{"compound": "CaMgBiBr", "space_group": "#166", "system": "fixed CaMgBiI cell", "method": "r2SCAN+D3(BJ)", "remark": "without LO-TO splitting", "highest Γ-point phonon frequency [1/cm]": 247}
{"compound": "MgHg2Se2Te", "space_group": "#36", "method": "r2SCAN", "remark": "without LO-TO splitting", "highest Γ-point phonon frequency [1/cm]": 280}
{"compound": "Sc3Al2N5", "space_group": "#166", "system": "+3% equibiaxial strain in (0001), other strain components zero", "method": "CHGNet 0.3.0+D3(BJ) (machine-learned potential)", "elastic strain energy [meV per atom]": 22.73, "average in-plane stress (tensile positive) [GPa]": 12.05}
{"compound": "Ca3AlN3", "space_group": "#123", "method": "SG4", "remark": "without LO-TO splitting", "highest Γ-point phonon frequency [1/cm]": 947}
{"compound": "YRu2GaSi", "space_group": "#107", "method": "r2SCAN", "atomic volume [Å^3/atom]": 17.2}
{"compound": "Cd6SeTe5", "space_group": "#115", "method": "r2SCAN", "remark": "doubtful", "directionally averaged lattice thermal conductivity κ_L at 300 K [W m-1 K-1]": 4.644, "300 K lattice thermal conductivity (LTC) transverse to the c axis [W m-1 K-1]": 4.838, "c-axis lattice thermal conductivity at 300 K [W m-1 K-1]": 4.255, "direction-averaged lattice contribution to the thermal conductivity at 300 K with every element isotopically pure [W m-1 K-1]": 4.709}
{"compound": "Ba2AlBiO6", "space_group": "#225", "method": "SCAN", "calculated minimum direct band gap [eV]": 0.306}
{"compound": "Hf3NbPd8", "space_group": "#12", "system": "fixed NbV3Pd8 cell", "method": "vdW-DF", "D(E) averaged from about 0.4 eV below to about 0.4 eV above E_F [states/eV per atom]": 0.533}
{"compound": "AlBNP", "space_group": "#156", "system": "under 5 GPa pressure", "method": "PBEsol on HSE06 bands + spin-orbit coupling", "directionally averaged electron mobility at 300 K [cm2/V·s]": 388.4, "electron mobility (⊥ c, 300 K) [cm2/V·s]": 326.2, "electron mobility along the c axis at 300 K [cm2/V·s]": 512.8, "300 K hole mobility μ_p, avg. over crystal directions [cm2/V·s]": 202.7, "hole mobility within the (001) plane at 300 K [cm2/V·s]": 277.8, "μ_h (∥ c, 300 K) [cm2/V·s]": 52.53}
{"compound": "Ti2Ru5Ir", "space_group": "#38", "method": "PET-MAD-S 1.6 (machine-learned potential)", "atomic volume [Å^3/atom]": 14.2}
{"compound": "Hf2N2S", "space_group": "#164", "system": "under uniaxial strain of +0.75% in the [0001] direction", "method": "HSE06", "calculated energy gap [eV]": 1.45}
{"compound": "Lu2PdAg", "space_group": "#123", "method": "WC+SOC", "remark": "doubtful", "mean Fermi velocity ⟨v_F⟩ [10⁵ m/s]": 5.470}
{"compound": "TaNbSSe3", "space_group": "P3m1", "method": "HSE12s", "D(E) averaged from about 0.2 eV below to about 0.2 eV above E_F [states/eV per atom]": 0.732}
{"compound": "Ba2Cu3AgO4", "space_group": "#12", "method": "r2SCAN", "a-axis length [Å]": 11.56, "b-axis lattice constant [Å]": 5.675, "unit cell dimension c [Å]": 5.874, "ρ [g/cm3]": 6.219, "avg. NN distance r_NN [Å]": 1.997, "cell angle beta (conventional cell) [deg]": 118.0}
{"compound": "W6AlGe", "space_group": "#200", "method": "LDA", "remark": "doubtful: it includes the strain energy of another functional's geometry", "E_form [eV per atom]": 0.00}
{"compound": "Ca2CuIn", "space_group": "#123", "method": "LAK", "remark": "doubtful: it includes the strain energy of another functional's geometry", "E_form [eV per atom]": -0.25}
{"compound": "TiTaAl6", "space_group": "#12", "method": "HISS", "D(E) averaged from about 0.2 eV below to about 0.2 eV above E_F [states/eV per atom]": 0.238}
{"compound": "ZnHgS2", "space_group": "Pmn21", "method": "HISS", "atomic volume [Å^3/atom]": 23.4}
{"compound": "MgCd2AsClI2", "space_group": "#6", "method": "PBEsol", "remark": "without LO-TO splitting", "highest Γ-point phonon frequency [1/cm]": 300}
{"compound": "RbKHgP", "space_group": "P63mc", "method": "PBEsol", "atomic volume [Å^3/atom]": 30.3}
{"compound": "SrPb2Bi", "space_group": "#123", "system": "+1.6% equibiaxial strain in (110), other strain components zero", "method": "PBEsol", "avg. NN distance r_NN [Å]": 3.460, "shortest Sr–X distance (X in the first shell) [Å]": 3.460, "distance from Sr to its farthest first-shell neighbor [Å]": 3.579}
{"compound": "Ba2HfS2Se2", "space_group": "#139", "system": "(001) in-plane biaxial strain of -1.2%", "method": "HSE06", "lowest Γ-point phonon frequency excluding acoustic modes (imaginary reported as negative) [1/cm]": 59.83}
{"compound": "Zr5TaAl3C3", "space_group": "#8", "method": "PBEsol", "polycrystalline P-wave velocity [km s⁻¹]": 6.447, "transverse acoustic velocity v_T in polycrystalline form [km s⁻¹]": 3.869, "Debye characteristic temperature from elastic data [K]": 501.7}
{"compound": "Ag5InO4", "space_group": "#10", "method": "r2SCAN+rVV10", "E_form [eV per atom]": -0.51}